Calculated properties

We ran r²SCAN on potassium on the aluminum site in zinc-blende AlAs and found that its shortest K–As separation, defect charge -2 is 2.82 Å and its K off-site displacement, q = -2 is 1.02 Å.